DFT results

Q: What does optB88-vdW//rev-vdW-DF2 give for the reaction Ru(C6H6)(tmm)* + O* → Ru(cyclo[CCHCHCHCHCH])(tmm)* + OH* on Ru(0001) precovered with 10.1 O per nm² (1.59 nm² cell, tmm: trimethylenemethane) (remark: the same calculation in rev-vdW-DF2 missed its lab check on clean surfaces' barriers; only an estimate, as no saddle converged; the clean surface's cell may differ in width)?
A: The transition-state energy relative to that on the clean surface, both referenced to the gas phase is 0.89 eV.

Q: What does RPBE//rev-vdW-DF2 give for the reaction HI* → H* + I* on Mo(110) precovered with 2.3 (Cp) per nm² (1.75 nm² cell) (remark: the clean surface was searched harder than the layer; the saddle is mainly another motion than the bond's breaking; the clean surface's cell may differ in width; the clean surface's value is doubtful)?
A: The transition-state energy relative to that on the clean surface, both referenced to the gas phase is 0.36 eV.

Task: estimate the optB88-vdW//rev-vdW-DF2 result for the reaction Ir(MeCp)(chd)* → Ir(MeCp)* + chd* on Ir(211) precovered with 7.7 O per nm² (1.82 nm² cell, chd: 1,3-cyclohexadiene) (remark: the same calculation in rev-vdW-DF2 missed its lab check on clean surfaces' barriers; the barrier may be far too high, as the path may not begin at the reactant's lowest pose; DFT didn't follow the whole path; it binds differently on the clean surface; the clean surface's value is doubtful).
Answer: transition-state energy relative to that on the clean surface, both referenced to the gas phase 2.54 eV